{"formula": "PtGeBr₆", "sg": "R3̄, #148", "xc": "r2SCAN+rVV10", "mean atomic volume [Å³ per atom]": 30}